Computed values

BaSrAg4As4 (I41/amd) was studied in RPBE+D3, where its density of electronic states g(E) within roughly 0.4 eV on either side of the Fermi level equals 0.351 states/eV per atom. Within HSE06@PBE, a two-dimensional structure of ordered Ga0.5Al0.5Te (P3m1, trigonal) (3 layers thick) (remark: doubtful) is found to have an electron affinity χ of 3.74 eV. Within GGA-PBE, a V2MnFe(110) slab (P4/mmm, tetragonal) (thickness t = 4.0 Å) (remark: doubtful) is found to have a density of electronic states g(E) within roughly 0.2 eV on either side of the Fermi level of 1.167 states/eV per atom. a D023 hafnium trialuminide(100) slab (I4/mmm, tetragonal) (thickness t = 8.0 Å) was studied in r2SCAN+rVV10, where its density of electronic states g(E) within roughly 0.2 eV on either side of the Fermi level equals 0.487 states/eV per atom. Within GGA-PBEsol, the (110) surface of Rb3BrI2 (P4/mmm) (9.1 Å film) is found to have a surface energy σ of 0.14 J m-2. A sheet of BiSb3Se2Te4 (Cm) (1 layer) was studied in PBE+D3(BJ), where its ionization potential (IP) equals 4.98 eV. A neutral K vacancy in K2WCl6 (Fm-3m) (36-atom cell) was studied in GGA-PBEsol, where its density of electronic states g(E) within roughly 0.4 eV on either side of the Fermi level equals 0.707 states/eV per atom. V2NbB2C (P-3m1, trigonal) was studied in RPBE, where its density of electronic states g(E) within roughly 0.4 eV on either side of the Fermi level equals 0.378 states/eV per atom and its formation energy referenced to the P-3m1 phases of V2NbC3 and V2NbB3 equals 9.062 meV atom⁻¹. Within r²SCAN, a Ca2InN(001) slab (Cmcm, orthorhombic) (thickness t = 10.0 Å) is found to have a work function of 3.31 eV. Within PBE+D3(BJ)+U, a two-dimensional structure of SnCuO2 (P4mm, tetragonal) (1 monolayer) (remark: doubtful) is found to have a cleavage energy of 0.36 J m-2. a C40 niobium disilicide(0001) slab (P6_222, hexagonal) (thickness t = 4.4 Å) was studied in GGA-PBEsol, where its work function equals 4.37 eV. As measured, NbSi2 (P6222) has a work function of 4.18 eV (298 K). Within LDA, ordered PtGe0.5Si0.5 (Pmn2_1, orthorhombic) (remark: doubtful: it includes the strain energy of another functional's geometry) is found to have a formation energy of -0.60 eV/atom.